At the HSE12s level, HfTa2WSi2 [Fmm2, No. 42] shows a mean density of states in a window of roughly ±0.4 eV centred on E_F of 0.461 states/eV per atom. According to r2SCAN meta-GGA, a neutral Sr-site vacancy (VSr) (next to 4 Cu and 10 Sn) in Sr3Cu2Sn7 [P2/m, No. 10] (24-atom supercell) has a mean density of states in a window of roughly ±0.4 eV centred on E_F of 0.409 states/eV per atom.